rhombohedral ordered K₀.₅Li₀.₅NbO₃ (space group R3) by r2SCAN+D3(BJ)-ATM (remark: doubtful) => harmonic average of the effective mass of holes over crystal directions 2.491 m₀
tetragonal ordered ZnS₀.₅Te₀.₂₅Se₀.₂₅ (space group P4̄m2), 1 + 1 superlattice by DFT-PBE (remark: doubtful) => harmonic average of the effective mass of holes over crystal directions 0.478 m₀
cubic ordered Si₀.₅Ge₀.₅O₂ (space group F4̄3m), 1 + 1 superlattice by DFT-PBEsol (remark: doubtful) => harmonic average of the effective mass of holes over crystal directions 1.695 m₀
orthorhombic CsSnClBr₂ (space group Pmmm) by DFT-r2SCAN => harmonic average of the effective mass of holes over crystal directions 0.364 m₀
tetragonal SrTiO₃ (space group P4mm) by DFT-PBE (remark: doubtful) => harmonic average of the effective mass of holes over crystal directions 1.225 m₀
AlGaAs2 (space group P3m1), 4 + 4 superlattice by PBE+D3 => harmonic average of the effective mass of holes over crystal directions 0.190 m₀
GaAlSbAs (space group Cm), 2 + 2 superlattice by DFT-PBEsol => harmonic average of the effective mass of holes over crystal directions 0.113 m₀
tetragonal NaLaTiSnO₆ (space group P4/mmm), 2 + 2 superlattice by DFT-PBEsol (remark: doubtful) => harmonic average of the effective mass of holes over crystal directions 1.937 m₀
tetragonal ordered Ba₀.₅Sr₀.₅TiO₃ (space group P4/mmm), 2 + 2 superlattice by DFT-PBE (remark: doubtful) => harmonic average of the effective mass of holes over crystal directions 1.266 m₀
monoclinic ordered Sn₀.₅Ge₀.₅S₀.₅Se₀.₅ (space group Pm) by DFT (LDA) => harmonic average of the effective mass of holes over crystal directions 0.323 m₀
cubic CsGeBr₃ by DFT-PBEsol => harmonic average of the effective mass of holes over crystal directions 0.032 m₀
monoclinic ordered Sn₀.₅Ge₀.₅S₀.₂₅Se₀.₇₅ (space group Pm), 2 + 2 superlattice by rev-vdW-DF2 => harmonic average of the effective mass of holes over crystal directions 0.299 m₀